Computed values

* Cu4SmLaMg2 (space group #187), ε_[0001] = -1%, uniaxial: DFT-PBEsol spin polarisation near the Fermi level 65.17 %, largest spin moment on one atom 5.503 μB, energy relative to the unstrained cell 0.201 meV/atom, uniaxial stress, positive in tension -0.351 GPa